Simulation summary

1. fluorinated wurtzite ZnO(10-10), with 11.9 F per nm², ligand transfer F* + TaCl5 → Cl* + TaFCl4, which hands Cl to a top Zn atom (originally bonded to 4 F and 1 O), 1.34 nm² cell: ωB97M-V//r2SCAN+rVV10 (remark: not checked against measurements; the surface is metastable, as it has a lower form) adsorption energy before reaction (negative if bound) -1.80 eV, reaction energy (from the separated reactants to the separated products) -0.85 eV, reaction energy (from the separated reactants to the adsorbed products, before desorption) -2.12 eV, desorption energy of the gaseous product 1.27 eV
2. clean Cu2O(111), C atom (bonded to O and Mo; one of 4 alike) of intact adsorbed Mo(CO)6, adsorbed at a surface density of 0.81 × 10¹⁴ per cm²: r2SCAN ΔSCF on r2SCAN+rVV10 geometries (remark: its lab check passed, but had no case like this; another termination may be more stable; the surface is metastable, as it has a lower form; partly dissociated, with a bond stretched by over 18%; includes a rearrangement of the slab; a bond of the surface opens; less sure, as electrons probably drifted into a level that the hole pulls down) core-level C 1s binding energy (from the vacuum level of the adsorbate-free surface, calibrated to one measured line) 291.84 eV
3. surface reaction CH2N(CH2)CH2_ads → CH2N(CH)CH2_ads + H_ads on single-crystal Pt(111): harmonic transition-state theory on optB88-vdW//rev-vdW-DF2 (remark: the same calculation in rev-vdW-DF2 missed its lab check on barriers) log10 of the forward rate constant in s⁻¹ (200 °C) -3.6, log10 of the forward rate constant in s⁻¹ (300 °C) -0.6, log10 of the forward rate constant in s⁻¹ (400 °C) 1.4, log10 of the backward rate constant in s⁻¹ (300 °C, per site at unit coverages) 6.7
4. Cu (space group Fm-3m), isolated 3.1 nm thick (111) slab, thickness: 15 atomic layers, top-side adsorbate: ordered O at 9 atoms/nm², temperature: 300 K, transport direction: [1-21]: RPBE on rescaled r2SCAN geometries (remark: not checked against measurements; functionals differ widely on its moments) ballistic conductance per width 36.7 G₀/nm, ballistic conductance per cross-sectional area 0.893 ×10¹⁵ S/m², ratio to the bulk's ballistic conductance per area 0.833, ratio to the bulk's conductivity (at the same constant relaxation time) 0.651, ratio to the clean film's ballistic conductance (along the same crystal direction) 0.867
5. amorphous In-Ga-Zn-O (In:Ga:Zn = 2:1:2), O atom (neighbours Ga at 1.86 Å (which has 5 O), Zn at 2.01 Å (4 O), In at 2.08 Å (5 O)), quenched sample no. 5, free of defects, convolved with a 1 eV broadening function, energies calibrated on the observed peak of ZnO: LAK with a full core hole on r2SCAN geometries (remark: not checked against measurements; a learned potential made the glass) peak cross-section of the O K-edge absorption (1st of 3 peaks) 0.99 Mb, peak cross-section of the O K-edge absorption (2nd of 3 peaks) 0.88 Mb, peak cross-section of the O K-edge absorption (3rd of 3 peaks) 0.49 Mb
6. sinoite (N2OSi2), C_{N}-C_{N} associate, charge state 0, total spin 1, approximate point group C1: r2SCAN on HSE06 geometries net spin on all the C atoms 1.62 electrons, net spin on all the N atoms 0.15 electrons, net spin on all the O atoms 0.14 electrons, net spin on all the Si atoms 0.10 electrons
7. amorphous In-Ga-Zn-O (In:Ga:Zn = 1:1:2), In atom (bonded to 6 O; 3.97 Å from the defect) at an O vacancy with one H 2.4 Å away (charge -1; as H on metal; the missing O was bonded to 1 In, 1 Ga and 2 Zn; the metals nearest to the vacant site are Zn at 1.5 Å, Zn at 1.6 Å, In at 2.0 Å, Ga at 3.0 Å and Ga at 3.6 Å): r2SCAN meta-GGA (remark: not checked against measurements; a learned potential made the glass; it may ionize in a larger cell; metals trap two of the electrons, and in HSE06 such forms are almost never as stable as charge +1; includes a lasting rearrangement of the glass; without the cell's charged background, about 0.2 eV higher per unit of positive charge; with the core hole its sign may differ) initial-state In 1s binding-energy shift (relative to its element's mean in the defect-free film) 0.08 eV, initial-state In 1s binding-energy shift (relative to the same atom without the defect) 0.11 eV
8. wurtzite AlN (space group P63mc), B on Al's site next to a vacancy of N, charge 0, spin 1/2, about Cs symmetry, nucleus: Al with 3 N at 1.90 to 1.92 Å, 3.34 Å from the atom with the most spin, mean of 2 alike: DD-PBE0 on HSE06 geometries (remark: the isotropic part lacks core polarization) isotropic ²⁷Al hyperfine coupling a 4.89 MHz, axial ²⁷Al hyperfine coupling b (A∥ = a + 2b) 2.90 MHz
9. parallel-plate capacitor of wurtzite-type ZnO(0001) with both Mo(110) plates grounded, 8 cation planes thick, bcc Mo strained to fit the film, single domain, at the interface that the polarization points away from: r2SCAN+rVV10 (remark: not checked against measurements; an interface reacted) distance from the film's outermost cations to the electrode's first plane 2.45 Å, buckling of the electrode's first plane 0.24 Å, Bader charge of the nearer half of the electrode 6.23 e/nm², mean Bader charge of the film's outermost O -1.20 e, greatest height of the film's O beyond its outermost cations 2.45 Å
10. Ge interstitial in a-Ta50Si20N30, seeded in the largest open-volume sites and relaxed, site-averaged: r2SCAN meta-GGA (remark: this method missed its lab check; a learned potential made the glass; the glass settled further at some sites; single hops understate the barrier to diffusion) barrier of the easiest single hop 1.58 eV, solution energy at the easiest hop's saddle (against bulk Ge) 2.48 eV
11. Si–O bond cleavage in Si(OH)F2-OSiH3 (a cluster model of SiO2) by H3PO4 together with H3O⁺ in aqueous solution, 1 M pre-complexed etchant, +3 explicit H2O, associative route: ωB97M-V/C-PCM//B3LYP-D4 (remark: this method missed its lab check) Gibbs energy of the reactant complex relative to the separated reactants (25 °C) 47.1 kJ/mol, Gibbs energy of the first transition state relative to the separated reactants (Si-O forms, 25 °C) 52.9 kJ/mol, Gibbs energy of the first intermediate relative to the separated reactants (adduct, 25 °C) 43.3 kJ/mol, Gibbs energy of the second transition state relative to the separated reactants (H transfer, 25 °C) 81.8 kJ/mol, Gibbs energy of the second intermediate relative to the separated reactants (adduct, 25 °C) 68.9 kJ/mol, Gibbs energy of the third transition state relative to the separated reactants (Si-O breaks, 25 °C) 71.7 kJ/mol
12. aqueous SiF3-OSi(OH)3 + OH⁻ reaction (Si–O cleavage, SiO2 cluster model), no additional explicit H2O molecules, 1 mol/L etchant, associative route: r2SCAN-D4/SMD//B3LYP-D4 (remark: this method missed its lab check; with so few waters the barrier may be far off) Gibbs energy barrier at 25 °C (largest rise from the reactants or any minimum reached first) 82.5 kJ/mol, log10 of the Eyring rate per bond in s⁻¹ (25 °C, 1 mol/L of etchant) -1.7
13. HfSiO4 (space group I41/amd), La on Hf's site next to interstitial H, charge +1, spin 1/2, about C1 symmetry, nucleus: H with 1 O at 0.99 Å and 1 La at 2.64 Å, part of the defect, 6.73 Å from the atom with the most spin: DD-PBE0 on HSE06 geometries (remark: the defect's images may have set the spin's place) isotropic ¹H hyperfine coupling a 0.00 MHz, axial ¹H hyperfine coupling b (A∥ = a + 2b) 0.29 MHz, net spin on the atom (in its Voronoi cell) 0.000 electrons
14. amorphous In-Ga-Zn oxide (In:Ga:Zn = 2:3:1), O atom (bonded to 1 In, 1 Ga and 2 Zn; 2.91 Å from the defect) at interstitial H (charge -1; as a hydroxyl; nearest metals Zn at 2.4 Å, Zn at 2.5 Å, In at 2.6 Å, Ga at 2.9 Å and Ga at 3.3 Å): LAK on r2SCAN geometries (remark: such values missed their lab check; a learned potential made the glass; metals trap two of the electrons, and in HSE06 such forms are almost never as stable as charge +1; includes a lasting rearrangement of the glass; the sign means little, as η is near 1) quadrupole coupling C_Q of ¹⁷O 1.27 MHz
15. amorphous SiO2 with 4.1 OH per nm², Si atom (in C2H8NSi; bonded to 2 H and N, and to O of the surface) of the adsorbed product of the step O-SiH2(NEt2)* → O-SiH2(NHEt)* + CH2=CH2 (earlier: SiH2(NEt2)2 binds at O-H and loses NEt2 as HNEt2), coverage 0.69 per nm²: PBEsol ΔSCF on r2SCAN+rVV10 geometries (remark: not checked against measurements; one small patch, and a learned potential made the glass; the surface is metastable, as it has a lower form; the product may have lower forms) core-level Si 2p3/2 binding-energy shift (relative to Si bonded to 2 H and 2 N in gaseous SiH2(NEt2)2) 1.35 eV
16. InGaZnO4 (amorphous, quench rate = 3 K/ps), O atom (of a hydroxyl; neighbours In at 2.14 Å (which has 5 O), In at 2.25 Å (5 O); H at 0.979 Å; 0.98 Å from the defect) at interstitial H (charge +1; as a hydroxyl; nearest metals In at 2.6 Å, In at 2.6 Å, In at 2.6 Å, Zn at 2.7 Å and Zn at 3.0 Å): r2SCAN with half a core hole (remark: such values missed their lab check; a learned potential made the glass) shift of the onset of the O K-edge absorption (relative to the same atom without the defect) 1.58 eV, shift of the centroid of the O K-edge absorption (relative to the same atom without the defect) 1.14 eV
17. 4H-CSi, O_{i}-Ti_{Si} associate, 4H polytype, charge -1, spin 1/2, on the quasi-cubic site of Si, about Cs symmetry, nucleus: C with 4 Si at 1.87 to 1.89 Å, 3.5 Å from the atom with the most spin, mean of 2 alike: HSE06 hybrid DFT (remark: this charge is never the stable one; sensitive to the k-mesh) principal ¹³C hyperfine value (smallest in size) 20.0 MHz, principal ¹³C hyperfine value (middle in size) 20.1 MHz, principal ¹³C hyperfine value (largest in size) 22.5 MHz, core-polarization part of the isotropic ¹³C hyperfine coupling 0.28 MHz
18. α-Al2O3 (space group R-3c), Cl on O's site next to Cl on O's site, charge +1, spin 1/2, about C1 symmetry, nucleus: Cl with 3 Al at 2.13 to 2.28 Å, part of the defect, 2.86 Å from the atom with the most spin: DD-PBE0 on HSE06 geometries (remark: this charge is never the stable one; the isotropic part lacks core polarization) isotropic ³⁵Cl hyperfine coupling a 1.88 MHz, axial ³⁵Cl hyperfine coupling b (A∥ = a + 2b) 0.15 MHz
19. F-43m InSb host with selenium incorporated at 3.12% of the antimony lattice positions (4.5×10²⁰ cm⁻³), periodic doping, neutral charge state, lattice vectors held at pristine r2SCAN+rVV10 values, SOC off: TASK on r2SCAN geometries (remark: the same calculation in HSE06 missed its lab check) calculated change in the band gap (undoped host with as many electrons in jellium) -0.009 eV
20. Zr(NMe2)4 adsorbed on Si0.5Ge0.5(100)-(2×1), with one Cl on each dimer atom, intact molecule, surface coverage 0.82 nm^-2: rev-vdW-DF2//r2SCAN+rVV10 (remark: not checked against measurements; the gap nearly closes, so it's sensitive to the cell and method; one random arrangement of the alloy; at best metastable, as a reacted form is lower in r2SCAN+rVV10) adsorption energy (negative if bound) -0.57 eV
21. clean TiN(100) after replacing N with 3 Cl at 5.6 nm⁻², recoil ejection of TiCl3 from the surface, TiCl3 with 2 Ti-Cl bonds to the surface given a translational kick straight out along the normal, its Ti starting 1.39 Å under the highest atom, in a 0.71 nm² cell at 0 K: r2SCAN molecular dynamics (remark: not checked against measurements) outward kinetic energy left to the TiCl4 once it has escaped (estimated after a recoil of 0.9268 eV) 0.10 eV, outward kinetic energy left to the TiCl4 once it has escaped (estimated after a recoil of 1.519 eV) 0.39 eV, outward kinetic energy left to the TiCl4 once it has escaped (estimated after a recoil of 2.531 eV) 1.04 eV, outward kinetic energy left to the TiCl4 once it has escaped (estimated after a recoil of 4.219 eV) 2.06 eV
22. reaction Si3H8* + Cl* → SiH3SiH2SiH2* + HCl* on Ru/Si-terminated CsCl-type RuSi(110) precovered with 7.2 Cl per nm², cell cross-section 0.97 nm^2: RPBE//rev-vdW-DF2 (remark: the surface itself rearranges; the layer rearranges into a higher form than its reference, and a lower one may exist; it may split as it lands; the barrier may be too high, as the path starts above the reactants' lowest state; the barrier may be too low, as DFT didn't follow the whole path) activation barrier from the separately adsorbed reactants 2.19 eV
23. the aqueous cleavage of the Si-N bond of Si(NH2)2(OH)-NHSiH3 (a cluster model of silicon nitride) by OH⁻, 2 further explicit waters, etchant at 1 mol/L, an alternative to the lowest path found, associative path: ωB97M-V/C-PCM//B3LYP-D4 (remark: this method missed its lab check; ωB97M-V's Si-N barriers are far below those from measured etch rates) Gibbs energy barrier at 25 °C (largest rise from the reactants or any minimum reached first) 60.6 kJ/mol
24. bare rutile TiO2(110), ordered monolayer of the phosphonic acid C10H6F17O3P (R-PO(OH)2 → RPO3H* + H*, R = 1H,1H,2H,2H-perfluorodecyl, H* on a surface anion), 3.49 molecules per nm², 2 per cell: rev-vdW-DF2 (remark: this kind of calculation missed its lab check; sensitive to the slab's thickness) monolayer thickness (from the uncoated surface's top atom to the molecules', not counting H) 15.5 Å